First-principles data

DFT (r2SCAN) run on ordered CsTe0.75Se0.25 (space group Pm) finished: computed VBM–CBM gap = 1.3 eV
MS2 run on KAuC2N2 (space group R-3m) finished: computed VBM–CBM gap = 3.7 eV